Computed values

According to r²SCAN, Na2BiSbO6 in P21/c has a signed distance to the hull of all other phases (positive above) of 46 meV per atom.
According to r²SCAN+rVV10, Zn2Bi2Sb4Te4Se2S5 in P-3m1, #164 (remark: with spin-orbit coupling) has a signed distance to the hull of all other phases (positive above) of 62 meV per atom.
According to r²SCAN+rVV10, RhO2 in Pnma has a signed distance to the hull of all other phases (positive above) of 88 meV per atom and a total DOS at the Fermi energy of 0.16 per eV per atom.
At the r²SCAN level, In2Sc3Ag2Li3O10 in P-3m1, #164 shows a signed distance to the hull of all other phases (positive above) of 37 meV per atom.
According to r²SCAN, Ga3FeZn8O9N3 in P1, #1 has a signed distance to the hull of all other phases (positive above) of 46 meV per atom and a total DOS at the Fermi energy of 0.07 per eV per atom.
According to r²SCAN, NaLaO4 in Pc, #7 has a signed distance to the hull of all other phases (positive above) of 43 meV per atom.
According to r²SCAN+rVV10, Cs2Sn2S3 in C2/c has a signed distance to the hull of all other phases (positive above) of 57 meV per atom.
According to r²SCAN, Ti9C6Sb2 in C2/m, #12 has a signed distance to the hull of all other phases (positive above) of -4 meV per atom and a total DOS at the Fermi energy of 0.43 per eV per atom.
According to r²SCAN, Cd2TeO5 in C2/c, #15 has a signed distance to the hull of all other phases (positive above) of 13 meV per atom.
At the r²SCAN level, Hf10C6As5 in P-6m2 shows a signed distance to the hull of all other phases (positive above) of 71 meV per atom and a total DOS at the Fermi energy of 0.43 per eV per atom.
At the r²SCAN level, Sn7Ti3ScSbO16 in P1, #1 (remark: with spin-orbit coupling) shows a signed distance to the hull of all other phases (positive above) of 51 meV per atom.
According to r²SCAN+U+rVV10, Re2MnNi4As4TeO26 in P3, #143 has a signed distance to the hull of all other phases (positive above) of 21 meV per atom.
According to r²SCAN, hexagonal LaKF4 in P-6, #174 has a signed distance to the hull of all other phases (positive above) of 5 meV per atom.
At the HSE level, cesium sodium lanthanum hydride (Cs2NaLaH6) in Fm-3m, #225 shows a signed distance to the hull of all other phases (positive above) of 130 meV per atom.
According to r²SCAN, Ni7Ti9O24 in R3 has a signed distance to the hull of all other phases (positive above) of 44 meV per atom and a total DOS at the Fermi energy of 0.20 per eV per atom.
According to r²SCAN+D4, Al2SiS2 in R-3m, #166 has a signed distance to the hull of all other phases (positive above) of 40 meV per atom.